First-principles data

Within r²SCAN, KHg2-type SrAl2 is found to have a worst-axis ρ0λ of 84.0 ×10⁻¹⁶ Ω m².
Within r²SCAN, Sr2AuGa2 (space group #12) is found to have a worst-axis ρ0λ of 62.4 ×10⁻¹⁶ Ω m².
Within r²SCAN, SrMg2Zn9 (space group R-3m) is found to have a worst-axis ρ0λ of 17.5 ×10⁻¹⁶ Ω m².
Within r²SCAN, Sc2Pd3Si4 (space group #64) is found to have a worst-axis ρ0λ of 23.4 ×10⁻¹⁶ Ω m².